Simulation summary

[PBE+D4] Mg2ZnSi2 [P2/c], (001) face, 16.7 Å thick film (remark: doubtful: it includes the strain energy of another functional's geometry): γ_surf = 0.93 J/m²
[PET-OMat-S+D3(BJ) (machine-learned potential)] YGaAlN3 [Cc]: B_0 = 161 GPa
[PET-MAD-S 1.6 (machine-learned potential)] Bi2Sb2STe5 [Cm], (010) face, 8.5 Å thick film: γ_surf = 0.21 J/m²
[HSE] NaLiCu2TiSe4 [P-42m]: calculated band-gap energy = 2.29 eV